Simulation summary

monoclinic HfO2 (P21/c), S on O's site next to Ti on Hf's site, charge -1, spin 1/2, on the O site with 3 Hf at a mean 2.08 Å, about C1 symmetry, nucleus: S with 1 Ti at 2.31 Å and 2 Hf at 2.40 to 2.49 Å, part of the defect, 2.31 Å from the atom with the most spin by DFT-HSE06 -> ³³S quadrupolar coupling constant CQ -4.51 MHz, η_EFG 0.40, atomic spin population (Voronoi partitioning) 0.011 electrons, s-orbital spin population in the atom's PAW sphere -0.002 electrons, l = 1 component of the spin population in the atom's PAW sphere -0.009 electrons, d-projected spin magnetization within the atom's PAW sphere 0.006 electrons